At the PBE+D3(BJ) level, Va_W^{×} (next to 3 S and 3 Se) in trigonal W2SSe3 in P3m1, trigonal (supercell of 24 atoms) (remark: doubtful) shows a net magnetic moment of the simulation cell (spin only) of 0.376 μ_B and a maximum site-projected spin moment of 0.059 μ_B.

According to rev-vdW-DF2, a neutral W vacancy (site 3 of 4) in W2SeTe3 in Pm (24-atom cell) has a D(E) averaged from about 0.4 eV below to about 0.4 eV above EF of 0.429 states/eV per atom.

At the DFT-LDA level, a 2D slab of monoclinic WMoSe2Te2 in Pm, monoclinic (layer count 2) (remark: doubtful) shows an E_vac − E_CBM of 3.99 eV.

According to SevenNet-0 (machine-learned potential), tetragonal MoGeSi in I4mm, tetragonal has an incompressibility of 190 GPa.

At the PW91 level, a 2D slab of monoclinic H4FeMnO4 in P2/m, monoclinic (1-layer) (remark: not the ground state) shows an ionization potential of 1.15 eV.

At the rev-vdW-DF2 level, orthorhombic Ta2NbSi6 (001) in C222, orthorhombic (t_film = 19.8 Å) shows a work function Φ of 4.56 eV.

According to GGA-PBEsol, TiCo in Pm-3m (remark: doubtful) has a net magnetic moment μ of 0.32 μB per atom.

According to RPBE, Ir_Mn^{×} in half-Heusler IrMnSb (supercell of 24 atoms) has a D(E) averaged from about 0.4 eV below to about 0.4 eV above EF of 0.481 states/eV per atom, a spin polarization near EF of 40.66 %, a net magnetic moment of the simulation cell (spin only) of 24.6 μ_B and a maximum site-projected spin moment of 3.474 μ_B.

According to GGA-PBE, orthorhombic InGaS2 (100) in Pmn21, orthorhombic (t_film = 7.6 Å) has an ionization potential of 5.57 eV.

According to PET-OMat-S (machine-learned potential), orthorhombic TaW2Si6 (001) in Fmmm, orthorhombic (t_film = 13.8 Å) has a surface energy per unit area of 2.01 J m⁻².

At the GGA-PBE level, a neutral Mg vacancy (site 2 of 2) in Mg3ZnO4 in P-42m (under -1% of biaxial strain in the (001) plane, 32-atom cell) shows a net magnetic moment of the simulation cell (spin only) of 2 μ_B and a maximum site-projected spin moment of 0.298 μ_B.

At the PBE+D3(BJ) level, P_Se (site 2 of 4) in trigonal WSSe in P3m1, trigonal (1/12 substitution) (remark: doubtful) shows a net magnetic moment of the simulation cell (spin only) of 0.140 μ_B and a maximum site-projected spin moment of 0.023 μ_B.

At the r2SCAN meta-GGA level, the (10-10) surface of TiSi in P63/mmc (11.8 Å film) (remark: doubtful: it includes the strain energy of another functional's geometry) shows a surface energy per unit area of 1.48 J m⁻².

According to optB86b-vdW, the (110) surface of SrCu2Sb2 in P4/nmm (9.0 Å film) has a D(E) averaged from about 0.2 eV below to about 0.2 eV above EF of 0.429 states/eV per atom.

At the DFT-LDA level, the (11-20) surface of In2ScAlAs4 in P3m1 (8.4 Å film) shows an E_vac − E_CBM of 4.08 eV.

At the GGA-PBE level, Au_Ag (site 6 of 10) in trigonal Ag5Hg in P3m1, trigonal (2.5% Au doping) shows an a of 3.015 Å, a unit-cell parameter c of 28.62 Å, a mean dopant–neighbour distance over the 12 closest atoms of 2.959 Å and a volume change per atom of -0.051 %.

According to r2SCAN meta-GGA, orthorhombic Pd2GaSb (100) in Pmn21, orthorhombic (t_film = 5.6 Å) has a work function Φ of 4.64 eV.

At the rev-vdW-DF2 level, rhombohedral B2CTe in R3m, rhombohedral shows an a of 3.085 Å and a unit-cell parameter c of 18.36 Å.

According to optB88-vdW, Cu_Li in cubic Li3NbS4 in P-43m, cubic (1/12 substitution) has an energy of substitution of 1.75 eV.

At the PBE+D3(BJ) level, a sheet of NbNBr in P3m1 (3 layers) shows a cleavage energy of 0.54 J m⁻².

According to rSCAN, the (110) surface of Li2AgSn in Fm-3m (8.9 Å film) (remark: doubtful) has a D(E) averaged from about 0.2 eV below to about 0.2 eV above EF of 0.325 states/eV per atom.

At the PET-OMat-S (machine-learned potential) level, Cs2PdHgI6 in I4/mmm shows an E_form of -0.92 eV/atom.

According to GGA-PBEsol, Mg substituting for Au (next to 2 Ag, 6 Au and 4 Pd) in PdAu2Ag in P2/m (6.25% Mg) has an a of 4.845 Å, a unit-cell parameter b of 2.885 Å, a unit-cell parameter c of 4.865 Å, a mean dopant–neighbour distance over the 12 closest atoms of 2.825 Å and a volume change per atom of -0.132 %.

According to GGA-PBEsol, rhombohedral SnGe in R-3m, rhombohedral has an E_form of 0.02 eV/atom.